First-principles data

Calculations on the recoil ejection of H from the surface of surface obtained by adding 0.8 HF units per nm² to clean Si(100) with p(2×2) dimer buckling (primary knock-on atom H, 0.07 Å deeper than the outermost atom, 1 H–Si bond to the slab, directed along the normal toward vacuum, 1.18 nm² cell, 0 K) with r²SCAN+rVV10 on r²SCAN geometries (remark: the same calculation in r2SCAN missed its lab check on differences between elements' cohesive energies) yield a frozen-atom removal energy (to take neutral H far away with every atom frozen) of 3.48 eV.